Simulation summary

Compound & Theory & Bond distance d(N–H) (reactant 2, reacting bond) [Å] & Second-reactant Mayer bond order for the N–H bond that undergoes reaction & N Hirshfeld charge (reactant 2) [e] \\
\hline
gas-phase oxidative addition MoCp(CO)(NO) + NH3 → MoH(NH2)Cp(CO)(NO) & ωB97X-D3(BJ) & 1.01 & 1.00 & -0.33 \\